First-principles data

Ti$_{3}$AlC$_{2}$ MAX phase; r²SCAN+rVV10; near-Fermi-level density of states (DOS, window half-width ≈ 0.4 eV): 0.291 states/eV per atom
trigonal BeZnSeTe (space group P3m1), +1.5% biaxial strain in the (0001) plane; optB88-vdW; total energy per atom referenced to zero strain: 1.718 meV per atom; mean biaxial stress (tension positive): 1.055 GPa